DFT results

When a surface Zr atom (bonded to 6 O, and to Cl of the adsorbate; 1.3 Å below the adsorbate-free surface's top heavy atom) beside intact adsorbed AlMe2Cl on clean (-111) face of ZrO<sub>2</sub> in the monoclinic phase (adsorbed at an areal density of 0.75/nm²) is calculated with PBEsol ΔSCF on r2SCAN+rVV10 geometries (remark: its lab check passed, but had no case like this; its calibration, in a metal, may not carry over; less sure for a transition metal in a compound), the E<sub>B</sub>(Zr 3d5/2) (adsorbate-free surface E<sub>vac</sub> = 0, calibrated to one experimental line) is 186.48 eV.